Simulation summary

## Nb$_4$V$_3$ (space group P6/mmm)
DFT (PBEsol) results
K$_0$: 184 GPa

## KY2BiAl2Ti2O12 (space group P1)
MS2 results
theoretical E$_{gap}$: 2.76 eV

## monoclinic V$_2$O$_3$
r2SCAN+U results
remark: the magnetic order is undecided
net spin moment: 0.00 μ_B/atom

## MnNi$_7$ (space group Fm$\bar{3}$m), (110) facet
r2SCAN meta-GGA results
surface formation energy: 2.43 J/m²

## Cs3TaSb8 (space group C2), (20-1) surface
r2SCAN meta-GGA results
surface formation energy: 0.09 J/m²

## RbBaTiNbO$_6$ (space group P4mm)
r2SCAN+rVV10 with independent particles and HSE06's gap, at long wavelengths results
static birefringence Δn (IPA): 0.076
static refractive index in the independent-particle approximation: 2.23

## FeAl(BO3)2 (space group R-3)
r2SCAN+U results
enthalpy of formation: -2.62 eV per atom

## Sr$_4$Sb$_2$Te (space group I$\bar{4}$2d), (100) facet
r2SCAN+rVV10 results
surface formation energy: 0.66 J/m²